Calculated properties

LaBa2SF5 (space group P4/nmm) / r²SCAN / K0: 73 GPa
Ta4Ca3O12F2 (space group R-3m) / r²SCAN / K0: 144 GPa
CuGePS (space group Pca21) / r²SCAN / K0: 85 GPa
sodium cadmium tantalum oxide (Na3Cd2TaO6) (space group C2/m) / r2SCAN+rVV10 / K0: 99 GPa